Simulation summary

Q: What does r²SCAN give for cerium nickel silicide (Ce2Ni3Si5) (space group Ibam)?
A: The Ce 5d orbital occupancy per atom is 2.6, the centre of gravity of the occupied Ce 5d states with respect to the Fermi energy is -3.30 eV, the Ce 4f orbital occupancy per atom is 1.1, the centre of gravity of the occupied Ce 4f states with respect to the Fermi energy is -0.56 eV, the Ni 3d orbital occupancy per atom is 8.9 and the centre of gravity of the occupied Ni 3d states with respect to the Fermi energy is -2.63 eV.

Task: estimate the r²SCAN result for HfPtCuZn (space group F-43m).
Answer: Hf 5d orbital occupancy per atom 3.4, centre of gravity of the occupied Hf 5d states with respect to the Fermi energy -3.00 eV, Pt 5d orbital occupancy per atom 9.0, centre of gravity of the occupied Pt 5d states with respect to the Fermi energy -4.00 eV, Cu 3d orbital occupancy per atom 9.7 and centre of gravity of the occupied Cu 3d states with respect to the Fermi energy -3.36 eV

Q: What does r2SCAN+U+rVV10 give for TlMnBr2Cl (space group P4/mmm)?
A: The Tl 6s orbital occupancy per atom is 2.0, the VBM-referenced center of mass of the occupied Tl 6s partial DOS is -3.40 eV, the Tl 6p orbital occupancy per atom is 0.7, the Mn 3d orbital occupancy per atom is 5.2, the VBM-referenced center of mass of the occupied Mn 3d partial DOS is -2.70 eV and the Br 4p orbital occupancy per atom is 5.5.

Q: What does r²SCAN give for intermetallic La2Mg4CoCu (space group Amm2)?
A: The La 5d orbital occupancy per atom is 2.9, the centre of gravity of the occupied La 5d states with respect to the Fermi energy is -1.65 eV, the La 4f orbital occupancy per atom is 0.2, the centre of gravity of the occupied La 4f states with respect to the Fermi energy is -1.20 eV, the Co 3d orbital occupancy per atom is 8.1 and the centre of gravity of the occupied Co 3d states with respect to the Fermi energy is -1.51 eV.